DFT results

Calculations on Cu₃Ga₇ (#229) with DFT-r2SCAN yield a Cu 3d electron count per atom (filled states) of 9.7, a centre of gravity of the occupied Cu 3d states with respect to the Fermi energy of -4.21 eV, a Ga 4s electron count per atom (filled states) of 1.2, a centre of gravity of the occupied Ga 4s states with respect to the Fermi energy of -6.12 eV, a Ga 4p electron count per atom (filled states) of 2.0 and a centre of gravity of the occupied Ga 4p states with respect to the Fermi energy of -4.23 eV.